{"compound": "short-circuited metal-ferroelectric-metal capacitor with (001)-oriented Pca21 Hf0.5Zr0.5O2 and TaN(110) electrodes", "system": "8 cation planes thick, ordered alloy, rock-salt TaN strained to fit the film, abrupt single-domain model, polarization counted from cubic fluorite, at the interface that the polarization points away from", "method": "r²SCAN+rVV10", "remark": "not checked against measurements; the film reconstructed here", "distance along the interface normal from the film's last cations to the 1st electrode layer [Å]": 2.49, "corrugation of the electrode plane nearest the film [Å]": 0.64, "electrode Bader charge (half nearest the interface) [e/nm²]": 2.21, "⟨q_Bader⟩ of the film's outermost O atoms [e]": -1.33, "maximum height of the film's O atoms above its outermost cation plane [Å]": 1.31}
{"compound": "gas-phase silylation TiCpCl3 + Si2H6 → Ti(SiH3)CpCl2 + SiH3Cl", "method": "r²SCAN-D4//ωB97X-D3(BJ)", "remark": "not checked against measurements", "H(products) − H(reactants) at 298 K [kJ/mol]": 63.3}
{"compound": "polar Pca2₁ phase of HfO2 with 6.25 cat.% Si", "system": "(001) film biaxially strained by 0%, one Hf30Si2O64 SQS, P reversal in 32 f.u., lowest path found, path unconstrained", "method": "HSE06 on r²SCAN+rVV10 geometries", "calculated VBM–CBM gap (at the transition state) [eV]": 6.16}
{"compound": "t-phase ZrO2 (P42/nmc) with 18.8% Tm (cation-site basis) and 4.69% compensating O vacancies (O-site basis)", "system": "relaxed lattice parameters and positions (zero stress), one Zr26Tm6O61 SQS, no configurational averaging", "method": "HSE06", "remark": "not checked against measurements; the tetragonal cell is distorted, and is tetragonal only on average; nearer to cubic than to tetragonal", "pseudocubic short-axis length [Å]": 5.135, "middle pseudocubic lattice parameter [Å]": 5.135, "largest pseudocubic lattice parameter [Å]": 5.141}
{"compound": "dried amorphous SiO2, with strained, exposed Si and 1.4 free OH per nm²", "system": "Si atom (in C3H9Si; bonded to 3 C, and to O of the surface) of reacted SiHMe3 (split into C3H9Si (on O) and H (on Si)), coverage 0.69 per nm²", "method": "HSE06 ΔSCF on r²SCAN+rVV10 geometries", "remark": "its lab check passed, but had no case like this; one small patch, and a learned potential made the glass; the surface is metastable, as it has a lower form; other products may be lower", "Si 2p3/2 binding energy (referenced to the vacuum level of the adsorbate-free surface, calibrated to one measured line) [eV]": 106.58, "Si 2p3/2 chemical shift referenced to the substrate's own Si 2p3/2 line [eV]": -2.27}
{"compound": "β-Si3N4", "space_group": "P63/m", "system": "B on Si's site next to C on Si's site, charge 0, C1 symmetry, local vibrational mode: the 4th highest of 5, in a phonon gap", "method": "r²SCAN", "remark": "may lie within the host's longitudinal optical band", "kinetic energy fraction of the mode localized on a Si atom near the defect": 0.04, "kinetic energy distribution (KED) fraction for the C atom in the defect": 0.03, "mode kinetic energy fraction on N at 1.58 Å from the defect's B": 0.02}
{"compound": "an isolated pair of neutral P and Pt atoms", "system": "lowest electronic state found, classical scattering by the repulsive part of the potential, by centre-of-mass energy", "method": "scalar-relativistic LDA", "remark": "not checked against measurements", "transport cross section at 100 eV [Å²]": 3.89, "transport cross section at 300 eV [Å²]": 2.51, "transport cross section at 1000 eV [Å²]": 1.35, "transport cross section at 3000 eV [Å²]": 0.687}
{"compound": "H/Si(001)-(2×1), H-covered everywhere but the reaction site", "system": "reaction SiH3Cl(g) → SiH3* + Cl* (dissociative adsorption) at the two atoms of one dimer (bare Si and bare Si), 2.36 nm² supercell", "method": "transition-state theory on HSE06-D3(BJ)//r²SCAN+rVV10", "remark": "r2SCAN+rVV10 missed its lab check on barriers", "log10 k (s⁻¹) for barrier crossing from the adsorbed state, 800 °C": 11.6, "log10 k (s⁻¹) for barrier crossing from the adsorbed state, 1000 °C": 11.7}
{"compound": "4H-SiC", "space_group": "P6_3mc, no. 186", "system": "Zn on the Si site (Zn_Si), 4H polytype, charge -1, spin 1/2, on the hexagonal site of Si, about Cs symmetry, nucleus: Si with 4 C at 1.85 to 1.89 Å, 1.85 Å from the atom with the most spin", "method": "r²SCAN on HSE06 geometries", "Voronoi spin population of the atom [electrons]": 0.001}
{"compound": "the aqueous cleavage of the Si-Si bond of Si(SiH3)(NH2)(OH)-SiH3 (a cluster model of silicon with nitrogen) by water", "system": "3 further explicit waters, in pure water, associative path", "method": "ωB97M-V/SMD//B3LYP-D4", "remark": "this method missed its lab check", "gas-phase electronic energy component of the Gibbs free energy of activation at 25 °C [kJ/mol]": 53.3, "continuum solvation contribution to ΔG‡ at 25 °C [kJ/mol]": -34.2, "ΔZPE term of the free-energy barrier ΔG‡ at 25 °C [kJ/mol]": 5.8, "thermal enthalpy contribution to the Gibbs free energy of activation at 25 °C [kJ/mol]": -4.0, "activation entropy term −TΔS‡ at 25 °C [kJ/mol]": 51.8}
{"compound": "free-standing (0001) film of 4 cation layers cut from hexagonal (P-3m1) La2O3", "system": "Miller indices based on a 3.9 × 3.9 × 6.1 Å unit cell, relaxed in-plane lattice constants, areas taken before relaxation, unpassivated", "method": "PBEsol on r²SCAN+rVV10 geometries", "remark": "not checked against measurements", "specific surface energy (mean of both faces) [J m⁻²]": 0.70, "energy relative to the bulk hexagonal (P-3m1) phase [meV per cation]": 293.3, "vacuum-level difference ΔE_vac between the two sides (absolute value) [eV]": 0.01}
{"compound": "Si vacancy near the SiO2/4H-SiC interface, with SiO2 on both polar faces", "system": "SiC side of interface 2 between C-face 4H-SiC(000-1) and SiO2, depth 3.8 Å, site with bonds to 4 C", "method": "HSE06", "remark": "one site in one model; the defect moves or rebonds away from this site; this method missed its lab check", "ε_vert(+2 → +1) − E_VBM of 4H-SiC [eV]": 1.62, "Franck-Condon shift in the final state of the +2 → +1 charge transition [eV]": 0.38, "ε_vert(+1 → +2) − E_VBM of 4H-SiC [eV]": 0.86, "Franck-Condon shift in the final state of the +1 → +2 charge transition [eV]": 0.37, "offset ΔQ of the potential energy minima in the configuration coordinate diagram, +2/+1 [amu^½ Å]": 0.7}
{"compound": "parallel-plate capacitor of wurtzite-type Al0.67Sc0.33N(0001) with both Al(111) plates grounded", "system": "8 cation planes thick, ordered alloy with zigzag chains of the rarer cation, fcc Al strained to fit the film, abrupt single-domain model, with 1/3 H added for each outermost cation at its top interface, polarized toward the top interface, at the interface that the polarization points toward", "method": "r²SCAN+rVV10", "remark": "not checked against measurements; an electrode reconstructed", "distance along the interface normal from the film's last cations to the 1st electrode layer [Å]": 2.94, "corrugation of the electrode plane nearest the film [Å]": 0.18, "electrode Bader charge (half nearest the interface) [e/nm²]": -0.18, "⟨q_Bader⟩ of the film's outermost H atoms [e]": -0.86, "⟨q_Bader⟩ of the film's outermost N atoms [e]": -2.23, "maximum height of the film's H atoms above its outermost cation plane [Å]": 1.43}
{"compound": "heavily tin-doped SiGe (F-43m, 1.5×10²¹ dopant atoms/cm³ on 6.25% of the silicon sites)", "system": "ordered alloy supercell, periodic charge-neutral doping, pristine r2SCAN lattice constants, SOC not included", "method": "r²SCAN", "remark": "not checked against measurements", "doping-induced valence band edge shift (aligned at the host cores) [eV]": 0.059, "fraction of spectral weight preserved at the valence band edge [%]": 96, "fraction of the valence band edge state on tin [%]": 6.0, "ΔE_CBM (doped minus undoped, host cores aligned) [eV]": 0.005, "CBM spectral weight [%]": 98, "tin character of the conduction band edge [%]": 4.1}
{"compound": "isolated neutral Cr–Os diatomic system", "system": "lowest state found, E(AB) − E(A) − E(B)", "method": "scalar-relativistic PBE0", "remark": "not checked against measurements; lacks spin-orbit coupling, which matters here", "interaction potential at an internuclear distance of 1 Å [eV]": 128.9, "interaction potential at an internuclear distance of 1.1 Å [eV]": 75.44, "interaction potential at an internuclear distance of 1.2 Å [eV]": 43.16, "interaction potential at an internuclear distance of 1.3 Å [eV]": 23.81, "interaction potential at an internuclear distance of 1.4 Å [eV]": 12.48, "interaction potential at an internuclear distance of 1.5 Å [eV]": 5.819}
{"compound": "bixbyite In2O3", "space_group": "Ia-3, no. 206", "system": "Li interstitial defect (Li_i), q = +1, without phonon-carrier scattering", "method": "HSE06 (partly with r²SCAN force constants) + T-matrix and Boltzmann transport", "remark": "the same calculation in r2SCAN missed its lab check on dopants that give free carriers; the defect's scattering is probably a little low", "number density of defects degrading the 300 K lattice thermal conductivity by 10% [cm⁻³]": 1.9e+20}